Simulation summary

Pd3AgCu2 [P-3m1] by EAM (force field) -> lowest q = 0 optical phonon frequency ν_opt (minus sign if imaginary) 42.96 cm⁻¹
In2AlGaN3Sb [Pm] by PET-OMat-S (machine-learned potential) -> mean atomic volume 17.4 Å³/atom